Calculated properties

transition-state theory on HSE06-D3(BJ)//r2SCAN+rVV10 predicts that ZrCl4 adsorbed on a full inhibitor layer of aniline (bound by aniline + OH* → C6H6N* + H2O; 4.2 per nm²) on a-HfO2 with a surface OH coverage of 6.7 per nm² (at a gas pressure of 10 Pa, in a 1.19 nm² simulation cell) (remark: not checked against measurements; one patch of a glass that a learned potential made; with estimated vibrations) has a log₁₀ of the equilibrium fractional surface coverage of the undissociated molecule at 250 °C, reactions excluded of -7.6.
transition-state theory on optB88-vdW//r2SCAN+rVV10 gives the reaction RuO4 → RuO4* (between the inhibitors) at a full inhibitor layer of 1-hexyne (bound by BuCCH → C6H9* + ½ H2; 5.6 per nm²) on pristine (100) surface of TiN (at a gas pressure of 10 Pa, in a 1.78 nm² simulation cell) (remark: not checked against measurements; from a constrained structure, not a true saddle; its electronic state is in doubt; the adsorbed precursor is ionized, so this holds only at about one per cell; the inhibitors move aside, over an unknown barrier; the top may be a constrained point on the way into the layer; with estimated vibrations) a lg(k/s⁻¹) for the reaction starting from the adsorbed state, 250 °C of 8.9.
r2SCAN+rVV10 predicts that the reaction O-H* + Ru(tmm)(CO)3 → O-Ru(CO)3(tmm·H)* (Ru(tmm)(CO)3 = tricarbonyl(trimethylenemethane)ruthenium) at a full inhibitor layer of pyridine (bound by pyridine → pyridine*; 1.9 per nm²), less one molecule per cell, on disordered RuO2 layer on Ru(0001), with 3.8 OH per nm² (a model of ruthenium's native oxide) (1.57 nm² cell) (remark: not checked against measurements; its electronic state is in doubt; one patch of a glass that a learned potential made; other bonds change too) has a reaction energy from the separated reactants to the adsorbed products of -1.18 eV.
transition-state theory on HSE06-D3(BJ)//r2SCAN+rVV10 predicts that the reaction N-H* + Ru(PhEt)(Et-chd) → N-Ru(PhEt)(Et-chd·H)* (Ru(PhEt)(Et-chd) = (1-ethyl-1,4-cyclohexadiene)(ethylbenzene)ruthenium) on amorphous Si3N4 with 4.3 F and 4.3 NH per nm² (1.16 nm² cell, gas at 10 Pa) (remark: r2SCAN+rVV10 missed its lab check on sticking probabilities; a lower path may exist; crowded by its periodic images; its edge-sharing tetrahedra may be unusually reactive; one patch of a glass that a learned potential made; the path runs on past a lower product; the product can fall back, so it assumes a further step that takes 1 s; the saddle may be that of another motion; the slab has a lower form; with estimated vibrations) has a lg(r_net / s⁻¹) per site, competing pathways excluded, T = 150 °C of -19.0, a lg(r_net / s⁻¹) per site, competing pathways excluded, T = 250 °C of -18.4, a lg(r_net / s⁻¹) per site, competing pathways excluded, T = 350 °C of -17.9 and a lg(r_net / s⁻¹) per site, competing pathways excluded, T = 450 °C of -17.6.
optB88-vdW//r2SCAN+rVV10 predicts that the reaction O-H* + Co(iPr-amd)2 → O-Co(iPr-amd)* + HiPr-amd (Co(iPr-amd)2 = bis(N,N'-diisopropylacetamidinato)cobalt) at a full inhibitor layer of (dimethylamino)trimethylsilane (bound by SiMe3(NMe2) + H* → SiC3H9* + C2H7N; 0.7 per nm²) on methylated a-SiO2 slab modeling SiOCH, bearing 2.8 Si-CH3 groups and 1.4 OH groups per nm² (simulation cell cross-section 1.45 nm²) (remark: not checked against measurements; one patch of a glass that a learned potential made; the slab may have a lower form) has a reaction energy including product desorption, relative to the separated reactants of 0.06 eV.
optB88-vdW//r2SCAN+rVV10 gives the reaction MoO2Cl2 → MoOCl2* + O* at a full inhibitor layer of aniline (bound by aniline → C6H6N* + ½ H2; 2.7 per nm²) on clean (110) surface of tungsten (simulation cell cross-section 1.48 nm²) (remark: not checked against measurements; a higher saddle may lie on the way; from a constrained structure, not a true saddle; other bonds change too) an E_TS relative to the separated reactants of -2.57 eV and a ΔE_TS = E_TS(with inhibitor) − E_TS(without inhibitor), best site on each surface of 1.72 eV.
transition-state theory on optB88-vdW//r2SCAN+rVV10 gives the reaction Mo(cht)(CO)3 → Mo(cht)(CO)2* + CO* (Mo(cht)(CO)3 = tricarbonyl(cycloheptatriene)molybdenum) at a full inhibitor layer of acetic acid (bound by AcOH → C2H3O* + O* + ½ H2; 3.9 per nm²), less one molecule per cell, on clean (110) surface of molybdenum (at a gas pressure of 10 Pa, in a 1.54 nm² simulation cell) (remark: not checked against measurements; a higher saddle may lie on the way; with estimated vibrations) an Arrhenius activation energy at 250 °C, relative to the adsorbed state of 0.40 eV, a lg(k/s⁻¹) for the reaction starting from the adsorbed state, 250 °C of 9.2, a log10 of the reverse rate constant in s⁻¹ at 250 °C of 8.8 and a log10 of the site-normalised forward rate (s⁻¹) at 250 °C, reverse step neglected of 4.1.
r2SCAN+rVV10 gives the reaction Ru(acac)2(CO)2 → Ru(acac)2(CO)* + CO* (Ru(acac)2(CO)2 = bis(acetylacetonato)dicarbonylruthenium) at a full inhibitor layer of acetylacetone (enol) (bound by Hacac → C5H7O2* + ½ H2; 2.5 per nm²), less one molecule per cell, on clean (0001) surface of ruthenium (simulation cell cross-section 1.57 nm²) a Bader charge of the reacting C atom at the transition state of 0.45 e.
RPBE//r2SCAN+rVV10 gives the reaction HfCp(NMe2)3 → Hf(NMe2)3* + C5H5* (HfCp(NMe2)3 = (cyclopentadienyl)tris(dimethylamido)hafnium) on clean (100) surface of copper (simulation cell cross-section 1.01 nm²) (remark: r2SCAN+rVV10 missed its lab check on barriers; a higher saddle may lie on the way) an E_TS relative to the separated reactants of 2.40 eV.
transition-state theory on r2SCAN+rVV10 predicts that the reaction O-H* + Ru(acac)3 → O-Ru(acac)2* + Hacac (Ru(acac)3 = tris(acetylacetonato)ruthenium) on monoclinic ZrO2(-111), hydroxylated (4.5 bridging OH per nm²) (at a gas pressure of 10 Pa, in a 1.33 nm² simulation cell) (remark: this method missed its lab check on sticking probabilities; a lower, reacted state exists; an upper limit; crowded by its periodic images) has a lg(r_net / s⁻¹) per site, competing pathways excluded, T = 150 °C of 1.1, a lg(r_net / s⁻¹) per site, competing pathways excluded, T = 250 °C of 0.0, a lg(r_net / s⁻¹) per site, competing pathways excluded, T = 350 °C of -0.7 and a lg(r_net / s⁻¹) per site, competing pathways excluded, T = 450 °C of -1.2.
r2SCAN+rVV10 predicts that the reaction O-H* + MoCl5 → O-MoCl4* + HCl on Si0.5Ge0.5(100) with OH on each dimer's Si and H on its Ge, on alternate sides of the row (simulation cell cross-section 1.22 nm²) (remark: one random arrangement of the alloy) has a d_TS(H–Cl) of the bond formed in the reaction of 1.43 Å, a d_TS(Mo–O) of the bond formed in the reaction of 2.03 Å, a d_TS(O–H) of the bond cleaved in the reaction of 1.41 Å, a d_TS(Mo–Cl) of the bond cleaved in the reaction of 2.59 Å, a lower limit on the imaginary-mode wavenumber at the TS of 435 cm-1 and a zero-point energy of the transition state less that of the separated reactants of -0.11 eV.
transition-state theory on HSE06-D3(BJ)//r2SCAN+rVV10 gives the reaction Co(C5H5)* + H2 → CoH(C5H5)* + H* (with that H on an atom that held the fragment) on cobaltocene-exposed amorphous Al2O3 (7.2 OH·nm⁻²) carrying O-Co(C5H5)* from reaction with O-H*, with CpH released (at a gas pressure of 10 Pa, in a 1.11 nm² simulation cell) (remark: not checked against measurements; includes a rearrangement of the surface; its electronic state is in doubt; one patch of a glass that a learned potential made; the precursor's own reaction is doubtful; the product can fall back, so it assumes a further step that takes 1 s; the product is barely a minimum; the reference surface isn't in its lowest form; the slab has a lower form; with estimated vibrations) a lg(r_net / s⁻¹) per site, competing pathways excluded, T = 150 °C of -16.4, a lg(r_net / s⁻¹) per site, competing pathways excluded, T = 250 °C of -15.6, a lg(r_net / s⁻¹) per site, competing pathways excluded, T = 350 °C of -15.1 and a lg(r_net / s⁻¹) per site, competing pathways excluded, T = 450 °C of -14.7.